Computed values

NbS26Ti6V7 [P-3, no. 147] | r²SCAN | formation enthalpy: -1.27 eV/atom